First-principles data

HfZrO4 (Pc), W on Hf's site next to a vacancy of O, polar orthorhombic phase, Hf and Zr in alternate (001) planes, charge +3, spin 1/2, on the O site with 2 Hf and 2 Zr at a mean 2.19 Å, about C1 symmetry, nucleus: W with 6 O at 1.81 to 2.13 Å, part of the defect and with the most spin
functional: r2SCAN on HSE06 geometries
remark: transition-metal guests' couplings missed their lab check; the orbital term is left out, and may be large; the isotropic part lacks core polarization; in a test radical the isotropic part was over 25% off the all-electron value
b(¹⁸³W) (hyperfine tensor with A∥ = a + 2b): -30.1 MHz